Within scalar-relativistic r2SCAN, a free pair of neutral krypton and iodine atoms (state: lowest found, ratio: interaction energy / unscreened nuclear repulsion energy) (remark: not checked against measurements) is found to have a ratio of the interatomic potential to the unscreened nuclear Coulomb repulsion at 1.3 Å of 0.00389, a ratio of the interatomic potential to the unscreened nuclear Coulomb repulsion at 1.4 Å of 0.00294, a ratio of the interatomic potential to the unscreened nuclear Coulomb repulsion at 1.5 Å of 0.00222, a ratio of the interatomic potential to the unscreened nuclear Coulomb repulsion at 1.6 Å of 0.00169, a ratio of the interatomic potential to the unscreened nuclear Coulomb repulsion at 1.8 Å of 0.000991 and a ratio of the interatomic potential to the unscreened nuclear Coulomb repulsion at 2 Å of 0.000570.

the reaction Si(CH3)2(N(C(CH3)(NCH3))(CH3))* → Me-amd* + Si(CH3)2* on Ir(111) (Me-amd: N,N'-dimethylacetamidinate) was studied in RPBE//rev-vdW-DF2 (remark: not checked against measurements), where its reaction energy E_rxn, non-interacting separate adsorbates equals -0.74 eV.

Within PBE0-D3(BJ), the gas-phase reaction As(OMe)3 → AsH(OMe)2 + HCHO is found to have an imaginary frequency of the transition state (absolute value) of 334 cm-1, a transition-state C-H bond length (bond being broken) of 1.295 Å, a transition-state As-O bond length (bond being broken) of 2.219 Å and a length of the incipient As-H bond at the first-order saddle point of 1.817 Å.

Within transition-state theory on r2SCAN+rVV10, the reaction HfCp(NMe2)3 → C11H22HfN3* + H* (by C-H scission; HfCp(NMe2)3 = (cyclopentadienyl)tris(dimethylamido)hafnium) at a full inhibitor layer of butanal (bound by butanal → C4H7O* + ½ H2; 4.0 per nm²), less one molecule per cell, on W (110), bare (surface cell area 1.48 nm², p = 10 Pa) (remark: not checked against measurements; other bonds change too; with estimated vibrations) is found to have a log kb (base 10, backward reaction, s⁻¹) at 250 °C of -2.8.